Calculated properties

Formula; Case; Theory; Remark; Electron barrier height for polarization directed away from the interface [eV]; Electron barrier height for polarization directed toward the interface [eV]; p-type SBH (polarization away from the interface) [eV]; Schottky barrier for holes ΦBp (P toward the contact) [eV]
short-circuited Mo(110)/Hf₀.₅Zr₀.₅O₂(001)/Mo(110) capacitor with a polar Pca2_1 film; 8-cation-plane ordered-alloy film, bcc Mo electrodes strained to the film's in-plane lattice, abrupt monodomain model, P referenced to cubic fluorite, top electrode's interfacial plane replaced by Ta, polarization directed toward the top interface; PBEsol on r2SCAN+rVV10 geometries; the same calculation in HSE06 missed its lab check; 1.31; 1.02; 2.73; 3.03
a shorted capacitor of polar (Pca21) Hf0.5Zr0.5O2 (001) between Ti-ended TiN(111) electrodes; 8 cation planes thick, ordered alloy, rock-salt TiN strained to fit the film, abrupt single-domain model, polarization counted from cubic fluorite, with V in place of all the outermost cations and 1/2 O added for each outermost cation at its top interface, polarized toward the top interface; HSE06 band edges on the r2SCAN+rVV10 line-up; "this method missed its lab check; sensitive to spin"; 1.47; 2.33; 4.32; 3.46
parallel-plate capacitor of wurtzite-type AlN(0001) with both Pt(111) plates grounded; 8 cation planes thick, fcc Pt strained to fit the film, abrupt single-domain model, with 1/3 H added for each outermost cation at its top interface, polarized toward the top interface; TASK on r2SCAN+rVV10 geometries; "the same calculation in HSE06 missed its lab check; an electrode reconstructed"; 4.40; 4.29; 1.60; 1.71
short-circuited Mo(110)/HfO₂(001)/Mo(110) capacitor with a polar Pca2_1 film; 8 cation planes thick, bcc Mo strained to fit the film, abrupt single-domain model, polarization counted from cubic fluorite, with 1/2 O added and 1/2 H added for each outermost cation at its top interface, polarized toward the top interface; LDA on r2SCAN+rVV10 geometries; the same calculation in HSE06 missed its lab check; 1.51; 1.42; 2.78; 2.87
short-circuited Ru(0001)/HfO₂(111)/Ru(0001) capacitor with a polar Pca2_1 film; 6 cation planes thick, hcp Ru strained to fit the film, abrupt single-domain model, polarization counted from cubic fluorite, with 1/2 F added for each outermost cation at its top interface, polarized toward the top interface; LDA on r2SCAN+rVV10 geometries; the same calculation in HSE06 missed its lab check; 1.81; 1.88; 2.53; 2.47
a shorted capacitor of wurtzite Al0.67Sc0.33N (0001) between Mo(110) electrodes; 8 cation planes thick, ordered alloy with zigzag chains of the rarer cation, bcc Mo strained to fit the film, single domain, with Y in place of all the outermost cations at its top interface, polarized away from the top interface; r2SCAN+rVV10; "the same calculation in HSE06 missed its lab check; carriers spilled into the film in r2SCAN+rVV10, so barriers and fields reflect a pinned band edge, not the interface"; -0.44; 1.59; 3.83; 1.81
short-circuited TiN(111)/Pca2_1-ZrO₂(001)/TiN(111) heterostructure with each electrode terminated by its Ti plane; 8 cation planes thick, rock-salt TiN strained to fit the film, abrupt single-domain model, polarization counted from cubic fluorite, with 1/2 O removed and 1/2 F added for each outermost cation at its top interface, polarized toward the top interface; PBEsol on r2SCAN+rVV10 geometries; the same calculation in HSE06 missed its lab check; 0.73; 0.60; 3.14; 3.28
short-circuited MoN(0001)/Pca2_1-Hf₀.₅Zr₀.₅O₂(001)/MoN(0001) heterostructure with each electrode terminated by its Mo plane; 8 cation planes in the ordered alloy film, lattice mismatch taken up by straining the NiAs-type MoN, sharp-interface monodomain model, polarization relative to the cubic fluorite parent; PBEsol in Quantum ESPRESSO on r2SCAN+rVV10 geometries; "the same calculation in HSE06 missed its lab check; the electrode is strained by up to 8.1%"; 1.04; 1.96; 3.02; 2.10